Simulation summary

* AlPd2Ba(100) [Pmmn], 8.6 Å slab: v2-sregTM calculated band gap 0.0 eV
* Fe12SrO19 [P6_3/mmc], neutral point defect V_O (site 5 of 5), 64 atoms per supercell: r²SCAN+rVV10 density of states within about 0.4 eV of the Fermi energy 0.319 states/eV per atom, spin polarization near E_F -52.79 %, total spin magnetic moment of the cell 117.9 μ_B, maximum local spin moment 4.097 μ_B
* Sc2N(001) [I4_1/amd], 4.7 Å slab: DFT-LDA density of states within about 0.2 eV of the Fermi energy 1.027 states/eV per atom
* NiPt3W(010) [C2/c], 13.7 Å slab: HSE06 hybrid DFT calculated band gap 0.0 eV
* MgZn4S4Se [Imm2]: MACE-MPA-0 (machine-learned potential) ΔE_f -0.9 eV atom⁻¹
* PdAu3In3Sn3 [P3m1], neutral Au vacancy (next to 1 Au, 1 In and 6 Sn), 30-atom cell, from the pure elements: r²SCAN+rVV10 E_f 1.1 eV
* Ga2B3N5 [Cm], neutral Ga vacancy (site 2 of 2), 30-atom cell, from the pure elements: r2SCAN meta-GGA E_f 4.9 eV
* VLiF6 [C2/m], neutral point defect v_F (site 1 of 2), relative to the pure elements, supercell of 32 atoms: r2SCAN meta-GGA E_f 3.0 eV
* Ti2Hf4CN5 [P3m1], neutral point defect N_C, relative to the pure elements, supercell of 48 atoms: DFT (PBEsol) E_f -1.8 eV
* Sn3AuSb [P2_1/c]: WC (remark: doubtful: it includes the strain energy of another functional's geometry) ΔE_f 0.0 eV atom⁻¹
* AuSe6Br2 [P-1], point defect I_Br, on 1 of 6 sublattice sites: v2-sregTM (remark: doubtful: the average over energy may be far from the value at the Fermi level itself, and can even change the other way) density of states within about 0.4 eV of the Fermi energy 0.292 states/eV per atom
* ordered Mg0.5Cd0.5S [Cm]: r2SCAN meta-GGA B_0 60 GPa
* Ag3Sc3Mg2 [P-1], neutral point defect Ag_Sc (next to 6 Ag, 4 Mg and 4 Sc), 32 atoms per supercell: HSE06 hybrid DFT density of states within about 0.4 eV of the Fermi energy 0.515 states/eV per atom
* YZr2Zn [P4mm], (110) surface, 7.0 Å film: r2SCAN meta-GGA E_vac − E_F 3.5 eV
* PtBa2, thin film exposing the (11-20) face, ca. 9 Å thick, outermost platinum exchanged for palladium: DFT (PBEsol) E_vac − E_F 2.3 eV
* CuYP(110) [I4_1md], 5.5 Å slab: DFT (PBEsol) E_vac − E_CBM 3.4 eV